DFT results

r2SCAN+rVV10 on rescaled PBEsol geometries gives the close-packed ledge of type A, with a fourfold microfacet, on (111)-oriented surfaces of Ni (nickel) in Fm3̄m (no reconstruction, monolayer-high, from the (335) vicinal surface with 7.8 Å wide terraces) (remark: this method missed its lab check) a step energy per repeat unit along the edge of 472 meV and a formation energy per unit length of step edge of 192.5 meV/Å.